Simulation summary

r²SCAN predicts that RuZn₁₃ (space group No. 12) has an optical absorption per unit volume of a small spherical particle in water between 400 and 700 nm of 9.0 μm²/μm³ and an optical absorption per unit volume of a small spherical particle in water between 700 and 1350 nm of 4.0 μm²/μm³.
r²SCAN predicts that Ca₄LaS₅ (space group No. 139) has an optical absorption per unit volume of a small spherical particle in water between 400 and 700 nm of 3.0 μm²/μm³ and an optical absorption per unit volume of a small spherical particle in water between 700 and 1350 nm of 19 μm²/μm³.
r²SCAN gives MnPd₄PtAs (space group No. 123) an optical absorption per unit volume of a small spherical particle in water between 400 and 700 nm of 15 μm²/μm³ and an optical absorption per unit volume of a small spherical particle in water between 700 and 1350 nm of 4.0 μm²/μm³.
r²SCAN gives La₂MgIr₃Sb₄ (space group No. 115) an optical absorption per unit volume of a small spherical particle in water between 400 and 700 nm of 15 μm²/μm³ and an optical absorption per unit volume of a small spherical particle in water between 700 and 1350 nm of 8.5 μm²/μm³.